First-principles data

Calculations on titanium orthosilicate in Cmmm (+1% axial strain in the [001] direction) with rigid-ion Morse (force field) yield a strain energy of 0.991 meV per atom and a uniaxial stress (tension positive) of 3.367 GPa.
With DFT (PBEsol), we obtain for Cd6S3SeTe2 in P3m1 (+1% biaxial strain in the (11-20) plane) a strain energy of 1.121 meV per atom and an avg. in-plane stress (+ = tension) of 0.677 GPa.
Calculations on Ti3SrBa2O9 in Amm2 (-0.75% axial strain in the [100] direction) with r2SCAN meta-GGA yield a strain energy of 0.556 meV per atom and a uniaxial stress (tension positive) of -1.793 GPa.
With PET-OMAD-S (machine-learned potential), we obtain for fluorite-type lanthanum dihydride in Fm-3m (+1.5% strain along [001], no Poisson relaxation) a strain energy of 0.095 meV per atom and a uniaxial stress (tension positive) of 0.102 GPa.